Calculated properties

Formula	System	Theory	Remark	Trap energy ET − EV for the +2/+1 transition, with respect to the a-InGaZnO4 valence band [eV]
S-decorated O vacancy near the interface of amorphous SiO2 on amorphous InGaZnO4 (interface model 2)	a-InGaZnO4 side of interface 1, d = 2.3 Å	HISS	one site in one model; a metastable level in HSE06; the glass itself may hold the carrier; includes a wider rearrangement of the stack; the same calculation in HSE06 missed its lab check	3.11